When an O vacancy holding one H in amorphous InGaZnO4 (cooled at 270 K/ps) (charge +1, with H bonded to Ga at 1.79 Å, In at 1.94 Å, and 2.53 Å from the nearest O) is calculated with DFT (r2SCAN) (remark: a learned potential made the glass; this method's wavenumbers just missed their lab check), the top harmonic frequency among the H vibrations is 1319 cm⁻¹ and the H Bader charge is -0.46 e.